First-principles data

Formula & Symmetry & Case & Functional & Median free path (heat carriers) [nm] & Median speed (heat carriers) [km/s] & Median lifetime (heat carriers) [ps] \\
\hline
CrSe2 & P63/mmc & at 300 K & r²SCAN+rVV10 & 94 & 2.6 & 32 \\